First-principles data

hexagonal Ge2Sb2Te5 (P-3m1) by LDA => formation energy per atom -0.10 eV/atom [observed: formation enthalpy = -96.16 kJ/mol (layered tetradymite-like, 298 K, silver-saturated, extrapolated from 455-505 K, EMF of galvanic cells)]
tetragonal GaAlSb2 (P-4m2) by PBE => Θ_D (elastic) 264.0 K
orthorhombic AlB5P6 (Amm2) by rev-vdW-DF2 (remark: doubtful: it includes the strain energy of another functional's geometry) => formation energy per atom 0.11 eV/atom
orthorhombic Ru3IrO8 (Cmmm) by r2SCAN => V/N 10.5 Å^3/atom
trigonal ScInN2 (P-3m1) by PBE => direction-averaged hole mass m_h (harmonic mean) 0.414 m0
tetragonal MoWO6 (P4mm) by PET-MAD-S 1.6 (machine-learned potential) => V/N 14.1 Å^3/atom
Hf2Zr2SnO10 (R-3m) by r2SCAN => calculated direct band gap 3.794 eV
Zr2S2SeTe, nanosheet, biaxially strained in plane by +3% by PBE (remark: doubtful) => electron affinity (EA) 4.91 eV